DFT results

## Y4Sb2PBi [P4/mmm]
N12-SX results
remark: doubtful: it includes the strain energy of another functional's geometry
alloy formation enthalpy from the Pm-3m parent compounds Y4Sb3Bi and Y4P3Bi: 55.49 meV per atom